Within r²SCAN, Zr6OsBi2 (P-62m) is found to have a mean atomic volume of 22.7 Å3/atom.
Sb3O4Cl (P2/c) was studied in r²SCAN+rVV10, where its mean atomic volume equals 17.8 Å3/atom.
Within vdW-DF3-opt2, PbGe2S3 (Cmc2_1) is found to have a mean atomic volume of 22.8 Å3/atom.
La3Ir2C2Sb (Pmmm) was studied in r²SCAN+rVV10, where its mean atomic volume equals 21.9 Å3/atom.
Within r²SCAN, ThBiSb (P4/nmm) is found to have a mean atomic volume of 31.2 Å3/atom.
CaLa2Se4 (I-42d) was studied in r²SCAN+rVV10, where its mean atomic volume equals 26.1 Å3/atom.
Within r²SCAN, eta-Ta2N3 (Pnma) is found to have a mean atomic volume of 9.9 Å3/atom.
Within r²SCAN, Ca2PbMoO6 (R3) is found to have a mean atomic volume of 14.0 Å3/atom.
Within r²SCAN+U, LiCoAl2O5 (P2/m) is found to have a mean atomic volume of 9.7 Å3/atom.
Within r²SCAN, LiCu3Zn2 (P-3m1) is found to have a mean atomic volume of 12.3 Å3/atom.
Within r²SCAN, RbLaAu2Hg2 (P-3m1) is found to have a mean atomic volume of 29.9 Å3/atom.
Na4LiAgBi2 (P-6m2) was studied in r²SCAN, where its mean atomic volume equals 27.1 Å3/atom.